First-principles data

rhombohedral Mg$_{4}$MnNb$_{3}$N$_{8}$ (space group R-3m); DFT-r2SCAN; average net Bader charge per Mg atom 1.72 e; average net Bader charge per Mn atom 1.47 e; average net Bader charge per Nb atom 2.27 e; average net Bader charge per N atom -1.90 e
cubic SrReF$_{6}$ (space group Fm-3m); DFT-r2SCAN; electron DOS effective mass 6.9 m₀; effective DOS N$_{c}$ (T = 300 K) 4.5e+20 per cm³; energy offset of the next same-spin conduction band 0.01 eV; hole effective mass m$_{h}$* 16 m₀; effective hole mass for density of states calculations 13 m₀; effective valence band density of states (300 K) 1.1e+21 per cm³
Pt12GaSn3 (space group P4/mmm); DFT-r2SCAN; worst-axis resistivity scaling figure of merit ρ$_{0}$ × λ 79.9 ×10⁻¹⁶ Ω m²
RbK2AlF6 (space group P21/c); DFT-r2SCAN; mean Bader atomic volume of rubidium 24.9 Å3; mean Bader atomic volume of potassium 19.8 Å3; mean Bader atomic volume of aluminum 3.0 Å3; mean Bader atomic volume of fluorine 16.0 Å3
cubic Rh$_{2}$NiGa (space group Fm-3m); DFT-r2SCAN; orbital-resolved DOS at E$_{F}$ for Rh 4d (eV⁻¹ per Rh atom) 0.72; orbital-resolved DOS at E$_{F}$ for Ni 3d (eV⁻¹ per Ni atom) 1.68; orbital-resolved DOS at E$_{F}$ for Ga 4s (eV⁻¹ per Ga atom) 0.020; orbital-resolved DOS at E$_{F}$ for Ga 4p (eV⁻¹ per Ga atom) 0.12
monoclinic Ba$_{3}$B$_{2}$Se$_{6}$ (space group C2/m); r2SCAN+rVV10; formation energy from the elements -1.38 eV per atom
CuScS2 (space group P2/m); DFT-r2SCAN; G-modulus 42.6 GPa; Young's modulus E 109 GPa; Poisson's ratio ν 0.27; theoretical density 3.95 g/cm³; modulus of hydrostatic compression 78.7 GPa; universal elastic anisotropy index 0.48
La3Fe2O10 (space group C2/m); r2SCAN+U; elastic constant C$_{46}$ -4.7 GPa
orthorhombic BaGdCuSe$_{2}$S (space group Cmcm); r2SCAN+rVV10; electron DOS effective mass 0.59 m₀; effective DOS N$_{c}$ (T = 300 K) 1.1e+19 per cm³; energy offset of the next same-spin conduction band 0.51 eV; hole effective mass m$_{h}$* 0.89 m₀; effective hole mass for density of states calculations 0.95 m₀; effective valence band density of states (300 K) 2.3e+19 per cm³
MgCoNiSn (space group F-43m); DFT-r2SCAN; unsigned on-site spin magnetic moment (Co, w/ SOC) 1.37 μ_B; unsigned on-site spin magnetic moment (Ni, w/ SOC) 0.28 μ_B; net spin moment μ$_{S}$ from a spin-orbit calculation 1.44 μB per formula unit
monoclinic Sc$_{8}$MgIr$_{2}$ (space group C2/m); DFT-r2SCAN; fractional change in magnetic moment per fractional change in volume 1.51; modulus of hydrostatic compression 63.2 GPa
Sr5W2N7 (space group P-1); DFT-r2SCAN; elastic constant C$_{45}$ 5.0 GPa; elastic constant C$_{46}$ 1.5 GPa; elastic constant C$_{56}$ 5.2 GPa
monoclinic CsMnTe$_{2}$ (space group C2/m); r2SCAN+rVV10 shifted to the HSE06 gap; calculated absorption threshold measured from the band-gap energy 0.61 eV; energy at which direct absorption first reaches 10 per micrometre 1.00 eV; coefficient of direct absorption for 589 nm light 13 per μm; η$_{max}$ of an ideal 0.5 μm thick solar cell (direct transitions only) 4.9 %
monoclinic Cs$_{6}$Au$_{2}$HCl$_{3}$ (space group C2/m); r2SCAN+rVV10; Cs 5p electron count per atom (filled states) 6.0; occupied Cs 5p band center relative to the valence band maximum -8.03 eV; Au 5d electron count per atom (filled states) 10; occupied Au 5d band center relative to the valence band maximum -1.89 eV; H 1s electron count per atom (filled states) 1.6; occupied H 1s band center relative to the valence band maximum -0.04 eV
orthorhombic SrNi$_{2}$Rh (space group Pmmn); DFT-r2SCAN; worst-axis resistivity scaling figure of merit ρ$_{0}$ × λ 168 ×10⁻¹⁶ Ω m²
BaIn2CrF8 (space group P-1); r2SCAN+U; elastic constant C$_{45}$ -6.9 GPa; elastic constant C$_{46}$ -6.1 GPa; elastic constant C$_{56}$ -5.6 GPa